Computed values

[r2SCAN] FeRh5Al6 (Immm): number of electrons in occupied 3d states per Fe atom = 7.2, iron 3d band centre (filled states only, Fermi level at zero) = -1.42 eV, number of electrons in occupied 4d states per Rh atom = 8.5, rhodium 4d band centre (filled states only, Fermi level at zero) = -3.37 eV, number of electrons in occupied 3p states per Al atom = 2.1, aluminum 3p band centre (filled states only, Fermi level at zero) = -4.48 eV
[r2SCAN] Sc2CuGa2 (C2/m): number of electrons in occupied 3d states per Sc atom = 1.8, scandium 3d band centre (filled states only, Fermi level at zero) = -1.66 eV, number of electrons in occupied 3d states per Cu atom = 9.7, copper 3d band centre (filled states only, Fermi level at zero) = -3.47 eV, number of electrons in occupied 4s states per Ga atom = 1.2, gallium 4s band centre (filled states only, Fermi level at zero) = -6.59 eV
[r2SCAN+U] BaSr2Mn2Si4O14 (C2): number of electrons in occupied 5p states per Ba atom = 5.9, centre of gravity of the occupied Ba 5p states with respect to the top of the valence band = -10.98 eV, number of electrons in occupied 3d states per Mn atom = 4.9, centre of gravity of the occupied Mn 3d states with respect to the top of the valence band = -3.20 eV, number of electrons in occupied 3p states per Si atom = 0.9, centre of gravity of the occupied Si 3p states with respect to the top of the valence band = -5.42 eV
[r2SCAN+U] MgNiPuO6 (C2/c): number of electrons in occupied 2p states per O atom = 4.7, centre of gravity of the occupied O 2p states with respect to the top of the valence band = -2.72 eV
[r2SCAN] BaMg8Zn4 (I4/mmm): number of electrons in occupied 5p states per Ba atom = 6.0, barium 5p band centre (filled states only, Fermi level at zero) = -13.52 eV, number of electrons in occupied 3d states per Zn atom = 10, zinc 3d band centre (filled states only, Fermi level at zero) = -7.43 eV
[r2SCAN] UNi2SiC (Cmcm): number of electrons in occupied 6d states per U atom = 2.9, number of electrons in occupied 5f states per U atom = 2.8, uranium 5f band centre (filled states only, Fermi level at zero) = -0.89 eV, number of electrons in occupied 3d states per Ni atom = 8.8, nickel 3d band centre (filled states only, Fermi level at zero) = -2.51 eV, number of electrons in occupied 3p states per Si atom = 2.9
[r2SCAN+rVV10] C5H8LiNO4 (P2_12_12_1): number of electrons in occupied 2p states per C atom = 2.5, centre of gravity of the occupied C 2p states with respect to the top of the valence band = -4.89 eV, number of electrons in occupied 2p states per O atom = 4.8, centre of gravity of the occupied O 2p states with respect to the top of the valence band = -3.05 eV, number of electrons in occupied 2p states per N atom = 3.7, centre of gravity of the occupied N 2p states with respect to the top of the valence band = -4.98 eV
[r2SCAN] Sr2EuPtO6 (P21/c): number of electrons in occupied 2p states per O atom = 5.0, oxygen 2p band centre (filled states only, Fermi level at zero) = -2.71 eV